Crystal & Symmetry & System & Method & Remark & Result \\
\hline
Ga₃AlSb₂As₂ & No. 156 & - & PET-OMat-S (machine-learned potential) & - & Voigt–Reuss–Hill shear modulus 30.36 GPa; aggregate Young's modulus Y (VRH) 75.69 GPa; elastic tensor component C11 92.52 GPa; elastic tensor component C12 33.10 GPa; elastic tensor component C13 21.00 GPa; elastic tensor component C33 113.1 GPa \\
tungsten manganese boride W₃Mn₃B₄ & No. 38 & +2% strain applied along the [001] axis & MACE-MPA-0 (machine-learned potential) & - & average volume per atom 10 Å³ per atom \\
gallium aluminum arsenide GaAl₅As₆ & No. 25 & - & r²SCAN & - & average volume per atom 23 Å³ per atom \\
Al₂PAs & No. 115 & [001], [110] shear strain component = +1.5% & GGA-PBE & - & E_strain 0.867 meV/atom; σ_shear 0.833 GPa \\
HgSbS₂ & No. 166 & - & PET-OMat-S (machine-learned potential) & - & average volume per atom 24 Å³ per atom \\
barium hafnium zirconium oxide Ba₂HfZrO₆ & No. 123 & under 3 GPa & LDA & - & CBM effective mass 0.46 m0 \\
intermetallic NbMnFe₄ & No. 187 & - & GGA-PBE & doubtful: it includes the strain energy of another functional's geometry & ΔEf 0.0 eV per atom \\
ZrGeTe₄ & No. 36 & - & LDA & - & ΔEf -0.5 eV per atom \\
FeRhNi2 & Fm-3m & on the lattice of FeCoNi2 & GGA-PBE & doubtful & spin polarisation near the Fermi level -35.19 % \\
Ir₄SiGe₃ & No. 6 & - & rSCAN & - & theoretical band-gap energy 0.0 eV \\
Hg₂AsI & No. 160 & - & PBE+D3(BJ) & - & lowest zone-center optical phonon frequency (negative if imaginary) 17.51 cm-1 \\
MgReSbBi & No. 139 & under 2 GPa & WC & - & density of states N(E) averaged over approximately EF ± 0.2 eV 0.778 states/eV per atom \\
scandium niobium sulfide ScNbS₃ & No. 148 & - & GGA-PBE & - & ΔEf -1.5 eV per atom \\
beta-quartz germanium dioxide & - & - & HSE06+D3(BJ) & doubtful: it includes the strain energy of another functional's geometry & ΔE (vs. P3221 phase) 87.28 meV/atom \\
intermetallic Fe₆CoPd & No. 38 & using the Fe₆CoNi cell parameters & GGA-PBEsol & - & net spin moment 2.2 μB/atom \\
tungsten molybdenum oxide W₃MoO₁₂ & No. 75 & -1% (001) biaxial strain & GGA-PBE & - & E_strain 1.111 meV/atom; half-trace of the in-plane stress tensor (compression negative) -1.260 GPa \\
hafnium germanate (HfGeO₄) & No. 65 & [001], [100] shear strain component = +1.8% & BLYP & - & lowest zone-center optical phonon frequency (negative if imaginary) 136.8 cm-1 \\
Hf2TiC3 & I4/mmm & - & r²SCAN & - & a 3.224 Å; c-axis length 13.61 Å; crystal density 10.35 g cm⁻³; mean nearest-neighbour (NN) spacing 2.222 Å \\
CrWB2 & Amm2 & - & LDA & - & density of states N(E) averaged over approximately EF ± 0.2 eV 0.564 states/eV per atom; mean Fermi velocity ⟨vF⟩ 4.212 10⁵ m/s \\
Cd₂SSe & No. 156 & - & GGA-PBEsol & - & bulk modulus K 57 GPa \\
Sr₆SiGeO₂ & No. 51 & Pmma chemical order, 33% hetero-pairs & MACE-MPA-0 (machine-learned potential) & - & ΔEf -1.4 eV per atom \\
InGaPAs & No. 160 & - & GGA-PBEsol & - & average volume per atom 24 Å³ per atom \\
NaNiSe2 & C2/c & - & GGA-PBEsol & - & average volume per atom 21 Å³ per atom \\
SnSiO₄ & No. 3 & - & BLYP & - & directionally averaged hole effective mass (harmonic mean) 5.092 m0 \\